According to GGA-PBEsol, the (112̄0) facet of FeMgRb₂H₆ (P3̄m1, No. 164) (9.0 Å thick) has a CBM depth below vacuum of 2.03 eV.
According to HSE, substitutional As on the Si site in Al₃PdSc₃Si₂ (P31m, No. 157) (1 of 6 replaced) has an energy of substitution of -0.30 eV.
At the HSE level, the (101̄0) facet of NiCoAs (P6̄2m, No. 189) (15.6 Å thick) shows an electronic DOS in a window of about ±0.2 eV centered on the Fermi energy of 0.358 states/eV per atom.
At the rev-vdW-DF2 level, the (101) surface of HfTa4Nb5 (P4/mmm) (6.4 Å film) shows an electronic DOS in a window of about ±0.2 eV centered on the Fermi energy of 1.221 states/eV per atom.
According to MACE-MPA-0 (machine-learned potential), Bi₂Y₃LaAsTe (C2/m, No. 12) has an E_f of -1.20 eV per atom.
According to HSEsol, the (101̄0) facet of Mo₂FeRbO₈ (P3̄, No. 147) (14.8 Å thick) (remark: not the ground state) has a total magnetic moment per atom of 0.42 Bohr magnetons per atom.
At the r²SCAN level, PtRh₂ScB (P4/mmm, No. 123) shows an a of 4.126 Å and a cell parameter along the c axis of 4.124 Å.
According to HSE, a neutral Cl vacancy in Sr2CoO2Cl2 (I4/mmm) (35-atom cell) (remark: doubtful: the run may have ended in a false, metastable or unconverged electronic or spin state) has an electronic DOS in a window of about ±0.4 eV centered on the Fermi energy of 0.044 states/eV per atom, a spin polarization near the Fermi level of 10.24 %, a total magnetic moment per cell of 16 Bohr magnetons and a maximum atom-resolved spin moment of 2.687 Bohr magnetons.
At the r2SCAN+rVV10 level, a neutral H vacancy in KH₂CoPO₅ (Pmn2₁, No. 31) (vs. pure elements, 40 atoms/cell) (remark: doubtful: it includes the strain energy of another functional's geometry) shows an E_form of 1.70 eV.
According to DFT-LDA, the (100) facet of Pd₂Sc₃ (P4/mbm, No. 127) (7.3 Å thick) has an electronic DOS in a window of about ±0.2 eV centered on the Fermi energy of 1.282 states/eV per atom.
According to vdW-DF-cx, the (112̄0) facet of Ni₂PdSi₄ (R3̄m, No. 166) (9.1 Å thick) (remark: doubtful: it includes the strain energy of another functional's geometry) has a surface energy σ of 1.85 J m-2.
At the r²SCAN level, RuNb₁₅ (Pm3̄m, No. 221) shows an electronic DOS in a window of about ±0.4 eV centered on the Fermi energy of 1.194 states/eV per atom.
At the MGGAC level, a neutral Cd vacancy (next to 1 S and 3 Se) in Cd₃Mg₂SSe₄ (Imm2, No. 44) (periodic cell with 30 atoms) shows a total magnetic moment per cell of 1.999 Bohr magnetons and a maximum atom-resolved spin moment of 0.340 Bohr magnetons.
At the HSE level, the (010) facet of VCuO₃ (Cm, No. 8) (9.4 Å thick) shows an ionisation energy of 5.25 eV.
According to MS-B86bl, a neutral Cr-on-Te antisite defect (site 1 of 2) in CrCsTe₂ (R3m, No. 160) (periodic cell with 28 atoms) has a total magnetic moment per cell of 29 Bohr magnetons and a maximum atom-resolved spin moment of 4.130 Bohr magnetons.
At the r2SCAN+rVV10 level, the (112̄0) facet of IrScBaO₆ (P312, No. 149) (5.3 Å thick) shows a total magnetic moment per atom of 0.00 Bohr magnetons per atom.